GaN, palladium substituting for gallium, charge -1, spin 1, about Cs symmetry, nucleus: Ga with 4 N at 1.95 to 1.96 Å, 5.13 Å from the atom with the most spin | DFT-HSE06 (remark: the isotropic part lacks core polarization) | principal ⁶⁹Ga hyperfine value (smallest in size) 7.05 MHz | principal ⁶⁹Ga hyperfine value (middle in size) 7.06 MHz | principal ⁶⁹Ga hyperfine value (largest in size) 9.35 MHz